Computed values

Formula & Symmetry & Case & Theory & Remark & Surface energy [J/m2] \\
\hline
wurtzite aluminum antimonide(11$\bar{2}$0) slab & #186 & thickness t = 6.5 Å & PBEsol+D3(BJ) & doubtful: it includes the strain energy of another functional's geometry & 0.80 \\
ordered GaP$_{0.5}$As$_{0.5}$(11$\bar{2}$0) slab & #156 & thickness t = 7.8 Å & PBEsol & - & 0.66 \\
ZrSi$_2$ (zirconium disilicide) & #63 & (001) surface plane, thickness t = 5.5 Å & PET-OMAD-S (machine-learned potential) & - & 1.80 \\
B$_2$AsSb(11$\bar{2}$0) slab & #160 & thickness t = 8.9 Å & PBE & doubtful: it includes the strain energy of another functional's geometry & 1.19 \\